| Formula | Theory | Remark | TS Ta···N distance (bond cleavage) [Å] | Imaginary frequency of the transition state (magnitude, rigid slab) [1/cm] | net QTAIM charge on the adsorbate in the transition state [e] | Zero-point energy correction to the forward activation energy [eV] |
|---|---|---|---|---|---|---|
| reaction Ta((CH3)3CN)(HN(CH3)2)(NH)* → Ta((CH3)3CN)(NH)* + HN(CH3)2* on N-terminated ε-TaN(10-11) | rev-vdW-DF2 | the saddle is mainly another motion than the bond's breaking | 3.95 | 99 | -0.63 | -0.08 |